Calculated properties

At the DFT (PBEsol) level, CaNa₃Te₄Y in P-43m shows a bulk elastic modulus of 28 GPa.